Computed values

O vacancy with one extra H atom near the interface between (001)-oriented bixbyite In2O3 and an amorphous Al2O3 overlayer, 4.7 Å into the bixbyite In2O3 from interface 1 by HISS (remark: one site in one model; the passivant doesn't stay bonded at the defect; its depth differs with its charge; the same calculation in HSE06 missed its lab check) → charge-transition level (+3/+1) above the valence band edge of bixbyite In2O3 2.70 eV